When Ag₅Ga₇Y (Imm2) is calculated with r²SCAN, the mean net atomic charge of Y from Bader analysis is 1.64 e, the mean net atomic charge of Ag from Bader analysis is -0.34 e and the mean net atomic charge of Ga from Bader analysis is 0.01 e. When B₂BiLiO₅ (C2/c) is calculated with r2SCAN shifted to the HSE06 gap, the photon energy hν at the 1 per micron onset of direct absorption is 5.21 eV, the theoretical absorption onset energy minus bandgap is 0.40 eV, the photon energy hν at the 10 per micron onset of direct absorption is 5.65 eV, the direct absorption coefficient at 589 nm is 0.00 per μm and the ideal solar cell efficiency η (thickness L = 0.5 μm, direct absorption) is 0.0 %. When CuIrO₄Zn (Imma) is calculated with r2SCAN+U, the number of 3d electrons per copper atom in filled states is 9.3, the mean energy of the filled copper 3d states measured from the Fermi level is -3.99 eV, the number of 3d electrons per zinc atom in filled states is 9.9, the mean energy of the filled zinc 3d states measured from the Fermi level is -5.96 eV, the number of 5d electrons per iridium atom in filled states is 6.7 and the mean energy of the filled iridium 5d states measured from the Fermi level is -3.32 eV. We ran r2SCAN+U on F₆PbPu (R-3m) and found that its closest Pu–F contact distance is 2.17 Å and its closest Pb–F contact distance is 2.45 Å. When Rb2CaNp3O12 (C2/m) is calculated with r2SCAN+U, the net μ_spin (SOC) is 0.95 μB per formula unit. We ran r²SCAN on TiV2Cr2 (Cmcm) and found that its mean net atomic charge of Ti from Bader analysis is 0.98 e, its mean net atomic charge of V from Bader analysis is 0.17 e and its mean net atomic charge of Cr from Bader analysis is -0.66 e. We ran r2SCAN+rVV10 on Ag₂SeTe (Cm) and found that its spectral reflectance R(λ) at 450 nm is 34 %, its spectral reflectance R(λ) at 550 nm is 31 %, its spectral reflectance R(λ) at 633 nm is 30 % and its spectral reflectance R(λ) at 650 nm is 30 %. We ran r²SCAN on Ga₆Pt₃Sr (P2₁/m) and found that its volume is 19.1 Å³ per atom.